Simulation summary

We ran r2SCAN+rVV10//rev-vdW-DF2 on the reaction Al(CH2CHCH2)I2* → AlI2* + CH2CHCH2* on Al/Rh-terminated RhAl(110) (remark: this method puts whole depositions too far uphill; a pose with a barely broken bond is lower) and found that its ΔE_rxn (species adsorbed separately) is 0.21 eV. We ran PBEsol ΔSCF on r2SCAN geometries on a B–F defect pair (B_Si–F_C) in 4H-SiC (4H polytype, charge +2, on the Si site with 4 C at 1.88 to 1.89 Å and the C site with 4 Si at 1.88 to 1.90 Å, atom: F with 3 Si at 1.93 to 2.33 Å, part of the defect) (remark: such values missed their lab check, which had only other elements) and found that its F 1s core-level shift with respect to F_C in the +1 charge state is 0.49 eV. When the initial uptake of bis(ethylbenzene)molybdenum after the inhibitor acetylacetone (enol) (100 Pa; a layer with a one-molecule gap in each cell wherever it stays) on bare TiN(100) surface versus an amorphous SiO2 surface with 4.1 OH per nm² (precursor at 10 Pa) is calculated with transition-state theory on rev-vdW-DF2//r2SCAN+rVV10 (no better than guessing on published processes) (remark: this method missed its lab check on sticking probabilities; first steps on ideal surfaces, not a film's selectivity; one patch of a glass that a learned potential made; the limits are for a further step that takes 1 s or no time; the slab has a lower form; this approach missed its lab check on selectivity; uptake on SiO2 is rough; uptake on TiN(100) is rough), the log₁₀ of uptake rate on TiN(100) over SiO2 (lower limit, 150 °C) is -17.4, the log₁₀ of uptake rate on TiN(100) over SiO2 (lower limit, 250 °C) is -14.1, the log₁₀ of uptake rate on TiN(100) over SiO2 (lower limit, 350 °C) is -11.8, the upper limit of the common logarithm of the ratio of the uptake rate on the (100) surface of TiN to that on SiO2 at 150 °C is -15.0, the upper limit of the common logarithm of the ratio of the uptake rate on the (100) surface of TiN to that on SiO2 at 250 °C is -9.5 and the upper limit of the common logarithm of the ratio of the uptake rate on the (100) surface of TiN to that on SiO2 at 350 °C is -5.7. We ran harmonic transition-state theory on optB88-vdW//rev-vdW-DF2 on CH2* → CH* + H* on N/Ti-terminated TiN(100) (remark: the same calculation in rev-vdW-DF2 missed its lab check on barriers) and found that its log10 of the rate constant of the forward reaction in s⁻¹ at 200 °C is 3.0, its log10 of the rate constant of the forward reaction in s⁻¹ at 300 °C is 4.7, its log10 of the rate constant of the forward reaction in s⁻¹ at 400 °C is 6.0 and its common logarithm of the rate constant of the back reaction in s⁻¹ per site, at 300 °C and unit coverages is 9.8. We ran r2SCAN+rVV10 on one adsorbed Ir atom at an A-type step (square microfacet) of Ir(111) with an alternating Ir–Zn step edge (remark: the adatom is metastable, as it's lower once it enters or rearranges the surface; the added element's arrangement is assumed) and found that its distance to the closest Ir atom at the foot of the step is 2.51 Å, its q_B at the foot of the step is -0.17 e and its magnitude of the Hirshfeld spin moment at the step's foot is 0.09 μ_B. When an O atom (bonded to 1 In and 3 Zn at 1.97 to 2.21 Å) in non-crystalline In-Zn oxide of metal composition In:Zn = 1:1 (defect-free, quenched sample 3) is calculated with r2SCAN with semicore states (remark: such values missed their lab check; a learned potential made the glass), the ¹⁷O QCC (C_Q) is -1.69 MHz. When the reaction Zr* + F* + Hdmae(g) → Zr(dmae)* + HF(g) (dmae = 2-dimethylaminoethoxide) at a top Zr atom (originally bonded to 6 F) on β-ZrF4(100) (1.54 nm² cell) is calculated with r2SCAN+rVV10 (remark: not checked against measurements), the reaction energy ΔE for taking up the ligand is -1.12 eV. We ran r2SCAN+rVV10 on the band of the symmetric C-H stretch of CH2 bonded to two C (one mode per cell) at the reacting site after the step O-H* + Ru(EtCp)(dmpd) → O-Ru(EtCp)* + Hdmpd (dmpd = 2,4-dimethylpentadienyl) on α-cristobalite SiO2(101) with a single-silanol density of 4.9 nm⁻² (1.6 nm² cell) (remark: not checked against measurements; the product may have lower forms) and found that its absolute IR intensity A per cell (E-field perpendicular to the surface) is 23 km/mol. When gaseous GaH2(NMe3) (name: dihydrido(trimethylamine)gallium) is calculated with ωB97X-D3(BJ), the zero-point energy correction is 3.719 eV. When gaseous WOCl2 (name: dichlorooxotungsten) is calculated with ωB97M-V without VV10//ωB97X-D3(BJ) (remark: a ground state's spin is unsure), the dipole moment is 0.72 D. When an isolated pair of neutral La and W atoms (lowest electronic state found, spin-unrestricted) is calculated with scalar-relativistic r2SCAN, the number of unpaired electrons (n_α − n_β) at r = 0.9 Å is 1, the number of unpaired electrons (n_α − n_β) at r = 1 Å is 1, the number of unpaired electrons (n_α − n_β) at r = 1.1 Å is 1, the number of unpaired electrons (n_α − n_β) at r = 1.2 Å is 1, the number of unpaired electrons (n_α − n_β) at r = 1.3 Å is 1 and the number of unpaired electrons (n_α − n_β) at r = 1.4 Å is 1. When LuNiAl in P-62m (r2SCAN structure) is calculated with r2SCAN + SOC + Boltzmann transport with a constant mean free path (remark: the same calculation in r2SCAN missed its lab check; a component's sign depends on the scattering that is assumed; so anisotropic that a polycrystal's value can lie far from the mean), the weak-field ordinary Hall coefficient at 295 K with the magnetic field along the a axis is 1.39 ×10⁻¹⁰ m³/C, the low-field ordinary R_H (295 K, H ∥ c) is -0.282 ×10⁻¹⁰ m³/C and the orientationally averaged weak-field ordinary Hall coefficient at 295 K is 0.831 ×10⁻¹⁰ m³/C. When missing O atom with H added, near the boundary of amorphous Al2O3 on amorphous SiO2 (1.2 Å into the amorphous Al2O3 from interface 1) is calculated with HSE06 (remark: one site in one model), the integrated spin density in charge state -1 is 0.00 μ_B, the minimum bond length at the H atom (H–Al bond), charge state -1 is 1.714 Å and the net atomic charge on the H atom from IAO population analysis, charge state -1 is -0.27 e. We ran PBEsol on a vacant Al lattice site at the 1/2⟨110⟩ pure edge dislocation in Al in Fm-3m (Burgers vector 1/2⟨110⟩, line along ⟨112⟩, glide plane (111), one defect per 9.8 Å of line) (remark: the same calculation in r2SCAN missed its lab check) and found that its E_b to the dislocation, positive if attractive is 0.23 eV. We ran ωB97M-V//ωB97X-D3(BJ) on the gas-phase dissociative ionization e⁻ + CFBrI2 → CFI2 + Br⁺ + 2 e⁻ and found that its thermochemical onset at 0 K is 14.14 eV. We ran transition-state theory on rev-vdW-DF2//r2SCAN+rVV10 on the reaction [C5H13O2Si]* + Mo(CO)6 → [C5H13O2Si]Mo(CO)5* + CO at a full inhibitor layer of trimethoxy(propyl)silane (bound by Si(nPr)(OMe)3 → SiC5H13O2* + CH2O* + ½ H2; 2.0 per nm²) on bare Mo(110) (1.54 nm² cell, gas at 10 Pa) (remark: not checked against measurements; from a constrained structure, not a true saddle; the top may be a constrained point on the way into the layer; with estimated vibrations) and found that its log10(r_net / s⁻¹) per site at 150 °C, competing reactions neglected is -7.9, its log10(r_net / s⁻¹) per site at 250 °C, competing reactions neglected is -7.0 and its log10(r_net / s⁻¹) per site at 350 °C, competing reactions neglected is -6.3. We ran r2SCAN + T-matrix and Boltzmann transport on S replacing N in hexagonal GaN (charge +1, no free-carrier scattering, averaged over directions) (remark: this method missed its lab check on dopants that give free carriers; the defect's scattering is probably a little low) and found that its phononic thermal conductivity at 300 K with 1 × 10¹⁷ defects per cubic centimeter is 240 W m-1 K-1, its κ_L at 300 K with 1 × 10¹⁸ defects/cm³ is 239 W m-1 K-1, its lattice thermal conductivity κ_l (300 K, 1e19 defects/cm³) is 225 W m-1 K-1, its k_ph (300 K, defect conc. 1e20 cm⁻³) is 161 W m-1 K-1 and its κ_L at 300 K with 1 × 10²¹ defects/cm³ is 78.4 W m-1 K-1. We ran rev-vdW-DF2//r2SCAN+rVV10 on the reaction [C2H3O2]* + Ru(acac)3 → acac* + [C2H3O2]Ru(acac)2 (Ru(acac)3 = tris(acetylacetonato)ruthenium) at a full inhibitor layer of acetic acid (bound by AcOH + NH2* → C2H3O2* + NH3; 4.3 per nm²), less one molecule per cell, on amorphous Si3N4 with 4.3 NH2 and 4.3 NH per nm² (1.16 nm² cell) (remark: not checked against measurements; its edge-sharing tetrahedra may be unusually reactive; one patch of a glass that a learned potential made; the slab has a lower form) and found that its energy of the transition state with respect to the separated reactants is 2.51 eV, its energy barrier with respect to the adsorbed state is 3.57 eV, its adsorbed-product state energy with respect to the isolated reactants is 0.76 eV and its overall reaction energy, separated reactants to separated products is 0.84 eV. We ran r2SCAN+rVV10 on monoclinic (P21/c) ZrO2 with Mg on 3.12% of the cation sites and W on 3.12% of the cation sites (stress-free, one quasi-random Zr30MgWO64 cell) and found that its mean Born effective charge on Mg atoms is 2.40 e, its mean Born effective charge on Zr atoms is 5.31 e, its mean Born effective charge on W atoms is 6.80 e and its mean Born effective charge on O atoms is -2.63 e. When the gas-phase electron-impact dissociative ionization Ga(O2CH) + e⁻ → O2CH⁺ (rearranged) + Ga + 2e⁻ is calculated with r2SCAN-D4//ωB97X-D3(BJ) (remark: not checked against measurements), the thermochemical onset at 0 K is 12.34 eV. We ran r2SCAN+rVV10 with PBEsol's Born charges and ε∞ on Hf-doped CaTiO3 perovskite (2 Hf replacing Ti per 8 f.u.) (one quasi-random cell, stress-free, space group P21, pseudocubic axes a ≤ b ≤ c, single domain at 0 K and fixed strain) (remark: this method missed its lab check; a very soft mode makes the permittivity uncertain along one axis; functionals disagree over twofold along one direction; r2SCAN+rVV10 overestimates undoped CaTiO3's permittivity) and found that its average total (electronic + ionic) dielectric constant is 173, its ε_s along a is 324, its static permittivity in the b direction is 112 and its static relative permittivity along the c axis is 84.1. When a Hf atom (bonded to 2 Cl and 10 C) of gaseous dichlorobis(cyclopentadienyl)hafnium (HfCp2Cl2) (isolated molecule) is calculated with RPBE ΔSCF on r2SCAN+rVV10 geometries (remark: its lab check passed, but lacked some of these elements; less sure for a transition metal in a compound), the Hf 4f7/2 CLS relative to Hf coordinated to 4 Cl in an isolated HfCl4 molecule is -1.97 eV. We ran r2SCAN+rVV10 on an isolated slab with 2 metal-atom layers built from bulk ferroelectric Pca21 HfO2 in the (111) orientation (polar axis c, with 1 × (OH⁻ added on the positive face and H⁺ added on the negative face) per 45 Å² cell) (remark: not checked against measurements) and found that its surface energy γ (mean of both faces, relative to the crystal and free H2O at 0 K) is 1.27 J/m², its energy with respect to the bulk monoclinic (P21/c) phase and isolated H2O at 0 K is 932.9 meV per cation, its parent-crystal ΔE vs. bulk monoclinic (P21/c) is 44.8 meV per cation and its total-energy change per pair of compensating surface charges, relative to the bare film, with H2O consumed (negative if favored) is -1.885 eV. When the reaction tmm* → CH2C(CH)CH2* + H* on Al-terminated θ-CuAl2(001) (tmm: trimethylenemethane) is calculated with harmonic transition-state theory on RPBE//rev-vdW-DF2 (remark: the surface itself rearranges), the log10 of the rate constant of the forward reaction in s⁻¹ at 200 °C is -5.8, the log10 of the rate constant of the forward reaction in s⁻¹ at 300 °C is -2.4, the log10 of the rate constant of the forward reaction in s⁻¹ at 400 °C is -0.1 and the common logarithm of the rate constant of the back reaction in s⁻¹ per site, at 300 °C and unit coverages is 3.3. We ran r2SCAN+rVV10 on Nb substitutional at the Mo site of freestanding single-layer 2H-MoTe2 and found that its favored charge state with the Fermi energy at the gap centre is -1 e. We ran PBEsol ΔSCF on r2SCAN+rVV10 geometries on a surface Zn atom (bonded to 3 O, and to F of the adsorbate; 1.5 Å below the adsorbate-free surface's top heavy atom) beside reacted HF (split into F (on In and Zn) and H (on O)) on clean a-InGaZnO4 slab (coverage 0.86 per nm²) (remark: its lab check passed, but had no case like this; one small patch, and a learned potential made the glass; its calibration, in a metal, may not carry over; other products may be lower) and found that its Zn 2p3/2 core ionization energy (relative to the vacuum level of the surface with no adsorbate, calibrated using one experimental peak) is 1027.82 eV. We ran rev-vdW-DF2 on r2SCAN+rVV10 geometries on the reaction Si-C + H2O → Si-OH + H-C of one molecule with one Si-C bond in amorphous SiOCN with 11% H (modelled as Si40O40N18C10H14) (at one 1.98 Å bond picked for a low transition state and for a low product, with the attacked Si bonded to 2 O, 1 N and 1 C, and the leaving C to 2 H and 2 Si at angles of 97°, 109° and 140° to the bond) (remark: not checked against measurements; the glass is a bond-switching model) and found that its E(pre-reaction complex) − E(empty glass) − E(free molecule) is -0.58 eV. We ran transition-state theory on optB88-vdW//r2SCAN+rVV10 on tricarbonyl(trimethylenemethane)ruthenium adsorbed on a full inhibitor layer of aniline (bound by aniline + OH* → C6H6N* + H2O; 2.7 per nm²) on non-crystalline TiO2 with 4.1 surface OH groups per square nanometer (1.46 nm² cell) (remark: not checked against measurements; one patch of a glass that a learned potential made; with estimated vibrations) and found that its activation energy of non-dissociative desorption at 250 °C (Arrhenius) is 0.98 eV, its log10 of the molecular desorption rate constant in s⁻¹ at 150 °C is 5.9, its log10 of the molecular desorption rate constant in s⁻¹ at 250 °C is 8.2 and its log10 of the molecular desorption rate constant in s⁻¹ at 350 °C is 9.7. When an O atom (bonded to 2 In and 2 Zn; 3.26 Å from the defect) at interstitial H (charge +1; as a hydroxyl; nearest metals Zn at 2.3 Å, Ga at 2.4 Å, Zn at 2.9 Å, Zn at 3.0 Å and In at 3.0 Å) in amorphous In-Ga-Zn oxide (In:Ga:Zn = 2:1:1) is calculated with r2SCAN (remark: such values missed their lab check; a learned potential made the glass; the structure isn't a minimum in HSE06), the ¹⁷O QCC (C_Q) is -1.14 MHz and the electric field gradient asymmetry parameter is 0.55. When an isolated system of one neutral silicon atom and one neutral gold atom (lowest electronic state found, head-on collision, by centre-of-mass energy) is calculated with scalar-relativistic PBE0 (remark: not checked against measurements), the internuclear separation at closest approach for E = 1 eV is 1.725 Å, the internuclear separation at closest approach for E = 3 eV is 1.653 Å, the internuclear separation at closest approach for E = 10 eV is 1.501 Å, the internuclear separation at closest approach for E = 30 eV is 1.300 Å, the internuclear separation at closest approach for E = 100 eV is 1.049 Å and the internuclear separation at closest approach for E = 300 eV is 0.817 Å. When F replacing O in HfSiO4 in I41/amd (charge 0, spin 1/2, about Cs symmetry, nucleus: O with 1 Si at 1.65 Å and 2 Hf at 2.15 to 2.18 Å, 2.65 Å from the atom with the most spin) is calculated with r2SCAN on HSE06 geometries (remark: this charge is never the stable one; the sign means little, as η is near 1), the ¹⁷O nuclear quadrupole coupling e²Qq/h is -2.56 MHz. When the gas-phase dissociative ionization e⁻ + Ru(acac)(CO)2 → Ru(acac)(CO)⁺ + CO + 2 e⁻ (acac: acetylacetonato) is calculated with PBE0-D3(BJ)//ωB97X-D3(BJ) (remark: not checked against measurements), the thermochemical onset at 0 K is 9.57 eV.